Calculated properties

r²SCAN predicts that LaNb4S8 in C2/m has an energy above hull of 98 meV/atom, a cohesive energy of 5.57 eV/atom and a density of 4.40 g/cm³.